Calculated properties

r2SCAN predicts that BaEuGa4O8 in Imm2 has an average volume per atom of 14.6 A^3/atom.